First-principles data

r2SCAN + transition-state theory run on H at an interstitial site in amorphous InGaZnO₄ formed by cooling at 270 K/ps, 168-atom sample no. 4 (remark: a learned potential made the glass; not checked against measurements) finished: ratio of proton to deuteron diffusivity at 100 °C = 1.7, ratio of proton to deuteron diffusivity at 200 °C = 1.7, ratio of proton to deuteron diffusivity at 300 °C = 1.7, ratio of proton to deuteron diffusivity at 400 °C = 1.7